DFT results

According to DFT (r2SCAN), double hexagonal close-packed Y (remark: metallic, and in good metals electrons carry most of the heat) has a bulk over shear modulus of 1.60, a longitudinal sound speed of 4.03 km/s, a transverse sound speed of 2.35 km/s, a mean sound speed of 2.61 km/s, a Debye temperature of 241 K and a minimum lattice thermal conductivity of 0.47 W/(m K). Measurements on Y (hexagonal, P63/mmc) find a Debye temperature of 214 K. Measurements on Y (α, P63/mmc) find a longitudinal speed of sound of 4280 m/s and a transverse speed of sound of 2420 m/s.
At the DFT (r2SCAN) level, belovite-type NaSr3GdP3O12F shows a calculated least direct gap of 4.96 eV.
According to DFT (r2SCAN), Ru5TaZr2Si2 in P4/mbm has a unscreened plasma energy of free electrons of 2.60 eV, a least unscreened plasma energy over polarisations of 0.68 eV, a lowest plasmon of 21.04 eV, a sunlight absorbed by an opaque piece of 48 %, a daylight through a 10 nm film of 16 % and a width of hyperbolic range of 0.21 eV.
According to r²SCAN+rVV10, YLa2K3S6 in C2/m has an energy of formation of -2.20 eV per atom.
According to DFT (r2SCAN), La6YIn2 in C2/m has a mean Bader charge (La) of 0.41 e, a mean Bader charge (Y) of 0.92 e and a mean Bader charge (In) of -1.69 e.
At the r²SCAN+rVV10 level, NiAu2(NH3)2(CN)4 in C2/c shows a field gradient Vzz (Ni) of -4.87 ×10²¹ V/m², a field gradient's asymmetry (Ni) of 0.19, a quadrupole coupling size (Ni) of 19.1 MHz and a highest NQR line (Ni) of 9.59 MHz.
At the DFT (r2SCAN) level, MgNa2KH5 in Immm shows a field gradient Vzz (K) of 1.55 ×10²¹ V/m², a field gradient's asymmetry (K) of 0.20, a quadrupole coupling size (K) of 2.26 MHz, a highest NQR line (K) of 1.14 MHz, a field gradient Vzz (Na) of 0.54 ×10²¹ V/m² and a field gradient's asymmetry (Na) of 0.50.
According to DFT (r2SCAN), Ni2Sc2Si in Immm has a mean Bader basin volume (Sc) of 11.2 Å³, a mean Bader basin volume (Ni) of 17.3 Å³ and a mean Bader basin volume (Si) of 19.4 Å³.
According to DFT (r2SCAN), Fe3Mn in P6_3/mmc has a nearest neighbours (Fe–Fe) of 2.46 Å and a nearest neighbours (Mn–Fe) of 2.59 Å.
At the r²SCAN+rVV10 level, SnLa6Sb2Te3 in C2/m shows a nearest neighbours (La–Sn) of 3.19 Å, a nearest neighbours (La–Sb) of 3.22 Å and a nearest neighbours (La–Te) of 3.29 Å.
According to r²SCAN+rVV10, C14H12O8Zn2 in I4_1/a has an electrons per atom (filled shells, O 2p) of 4.8 and a band centre from the valence band top (filled shells, O 2p) of -3.36 eV.
At the DFT (r2SCAN) level, Ga6InCa in Pmm2 shows an electrons per atom (filled shells, Ga 4p) of 2.1 and a band centre from the Fermi level (filled shells, Ga 4p) of -3.75 eV.